Simulation summary

[r2SCAN+rVV10] BaCuBi2 (Cmcm): reflectivity at 450 nm = 44 %, reflectivity at 550 nm = 42 %, reflectivity at 633 nm = 46 %, reflectivity at 650 nm = 47 %
[r2SCAN meta-GGA] Nb3MoS6 (P6322): main component V_zz of the EFG tensor at Mo = 9.82 ×10²¹ V/m², (V_xx − V_yy)/V_zz at the Mo site = 0.10, Mo quadrupolar coupling constant C_Q (absolute value) = 5.23 MHz, max. NQR freq. (Mo) = 1.56 MHz, main component V_zz of the EFG tensor at S = 2.35 ×10²¹ V/m², (V_xx − V_yy)/V_zz at the S site = 0.35